Simulation summary

LAK on r2SCAN geometries predicts that a Zn atom (neighbours O at 1.89, 1.97 and 2.02 Å; H at 1.65 Å; nearest metal Ga at 3.16 Å; 1.65 Å from the defect) at interstitial H (charge -1; as H on metal; nearest metals Zn at 1.7 Å, In at 1.9 Å, Ga at 3.1 Å, Ga at 3.4 Å and Zn at 3.4 Å) in InGaZnO₄ in a low-density amorphous state at 5.53 g/cm³ (remark: such values missed their lab check; a learned potential made the glass; usually not the lowest form at this charge) has a ⁶⁷Zn quadrupole coupling constant (C_Q) of 14.7 MHz and an asymmetry parameter of the nuclear quadrupole interaction of 0.71.